Calculations on NaLiBa2F6 (space group I4/m) with r2SCAN meta-GGA yield a ΔE_f of -3.70 eV per atom. Calculations on SrPbFe2O5 (space group P4/nmm) with r2SCAN meta-GGA yield a ΔE_f of -1.87 eV per atom. Calculations on Cs2CrSnCl6 (space group Fm-3m) with DFT (PBE) yield a ΔE_f of -1.46 eV per atom. Calculations on Zn3SiAs2Te2 (space group P-4m2) with r2SCAN+rVV10 yield a ΔE_f of -0.34 eV per atom. Calculations on Fe3Zn (space group Pm-3n) with DFT (PBE) yield a ΔE_f of 0.11 eV per atom. Calculations on orthorhombic LiInS2 with DFT (PBE) yield a ΔE_f of -0.96 eV per atom. Calculations on Bi6Cd3Te2Cl8 (space group C2/m) with r2SCAN+rVV10 yield a ΔE_f of -0.86 eV per atom. With r2SCAN meta-GGA, we obtain for Li3La3Tl2In (space group P-62m) a ΔE_f of -0.42 eV per atom. Calculations on MnCo2P (space group Fm-3m) with r2SCAN meta-GGA yield a ΔE_f of -0.33 eV per atom. Calculations on Cr6Be7 (space group R-3m) with DFT (PBE) yield a ΔE_f of -0.14 eV per atom. With r2SCAN+U, we obtain for Sr4Sn3VO12 (space group P21/c) a ΔE_f of -2.65 eV per atom. With r2SCAN+rVV10, we obtain for Sr2V3O9 (space group P21) a ΔE_f of -2.98 eV per atom. Calculations on KIrPtB2 (space group Fdd2) with DFT (PBE) yield a ΔE_f of -0.24 eV per atom. Calculations on BiInTe3 (space group R3m) with r2SCAN+rVV10 yield a ΔE_f of -0.32 eV per atom. With r2SCAN meta-GGA, we obtain for RhH2 (space group P63mc) a ΔE_f of 0.04 eV per atom. Calculations on PbBrF (space group P4/nmm) with PBE0 yield a ΔE_f of -1.74 eV per atom. Calculations on KTl2PdCl5 (space group P4/mmm) (no spin) with r2SCAN+rVV10 yield a ΔE_f of -1.26 eV per atom. With r2SCAN meta-GGA, we obtain for PdAu2Bi3 (space group P63/mcm) a ΔE_f of -0.12 eV per atom. With r2SCAN meta-GGA, we obtain for Na2CuMgF6 (space group P21/c) a ΔE_f of -2.90 eV per atom. Calculations on Sc5OsTl3 (space group P63/mcm) with r2SCAN meta-GGA yield a ΔE_f of -0.40 eV per atom. Calculations on CsCaBi (space group P4/nmm) with r2SCAN meta-GGA yield a ΔE_f of -0.92 eV per atom. Calculations on Ra2LaBiO6 (space group P-3m1) with r2SCANh yield a ΔE_f of -2.27 eV per atom. With r2SCAN meta-GGA, we obtain for EuRh2H4 (space group I41/a) a ΔE_f of -0.42 eV per atom. With DFT (PBE), we obtain for Ca5Pt9B2 (space group R-3m) a ΔE_f of -0.75 eV per atom.